DFT results

- Cl at the (11-24)[1-100] symmetric tilt grain boundary in hcp Ru, substituting on the most open Ru site, one solute atom per 0.65 nm²: r²SCAN (remark: this method missed its lab check) segregation energy from a substitutional site in bulk Ru (negative if bound) -1.77 eV